How well do first-principles methods describe Na2ThF6 (P321)?

Lattice constant c. Calculations give 3.841 Å with HSE06 and 3.838 Å with r2SCAN. Measurements give 3.84 Å (β2-Na2ThF6 type) and 3.81 Å (β2, hexagonal).

Lattice constant a. Calculations give 6.015 Å with HSE06 and 5.946 Å with r2SCAN. Measurements give 5.99 Å (β2, hexagonal).